MnFe (Cmmm), +2.4% biaxial strain in the (010) plane by PBEsol (remark: doubtful) -> d_max from Mn to its first coordination shell 2.513 Å, lattice strain perpendicular to the (010) planes -2.467 %